First-principles data

GGA-PBEsol gives Ba3Be3As2PH3 (space group R3) (+0.8% biaxial strain parallel to (10-10)) (remark: doubtful) a CBM effective mass of 1.30 m_e.
r²SCAN gives Sr2AgO2Cl (space group R-3m) a CBM effective mass of 0.68 m_e.